wurtzite GaN with O on 12.5% of the anion sites and compensating vacancies on 4.17% of the cation sites, stress-free, Ga46N42O6 cell; r2SCAN (remark: not checked against measurements); static k value perpendicular to the c-axis at fixed strain 9.24; static dielectric tensor component ε33 at fixed strain 10.47
the gas-phase ion-pair formation e⁻ + SiH2(NHMe2) → SiH(NHMe2)⁺ + H⁻ + e⁻; ωB97M-V//ωB97X-D3(BJ) (remark: not checked against measurements); thermochemical threshold Eth(0 K) 8.52 eV
Ge DB backed by three Ge atoms near the Ge(001)/GeO2 interface, 1.5 Å into the Ge from interface 2, total charge 0, reaction: Ge• + H2 → Ge-H + H; RPBE (remark: one path at one site in one model; the released atom ends up bonded, not free; the reactants have a lower arrangement; not checked against measurements); energy of the initial state with respect to the neutral dangling bond plus free H2 0.63 eV
gas-phase MoCl4I fragmenting into MoCl3I and atomic chlorine; PBE0-D3(BJ)//ωB97X-D3(BJ) (remark: not checked against measurements); ΔE_diss(0 K) 1.92 eV